clinopyroxene SrCoGe₂O₆ (at 300 K) was studied in r2SCAN+U, where its frequency below which heat is carried in 100 nm grains (50%) equals 74 cm-1 and its frequency below which heat is carried in 100 nm grains (90%) equals 215 cm-1.
Within DFT-r2SCAN, Gd₃NiAlS₇ [P6₃, no. 173] (at 300 K) is found to have a frequency below which heat is carried in 100 nm grains (50%) of 44 cm-1 and a frequency below which heat is carried in 100 nm grains (90%) of 111 cm-1.
Within DFT-r2SCAN, Ba2Cu2O5 [Pna21] (at 600 K) is found to have a frequency below which heat is carried in 100 nm grains (50%) of 40 cm-1 and a frequency below which heat is carried in 100 nm grains (90%) of 155 cm-1.
ZnSnSbP [Cc, no. 9] (at 600 K) was studied in r2SCAN+rVV10, where its frequency below which heat is carried in 100 nm grains (50%) equals 50 cm-1 and its frequency below which heat is carried in 100 nm grains (90%) equals 110 cm-1.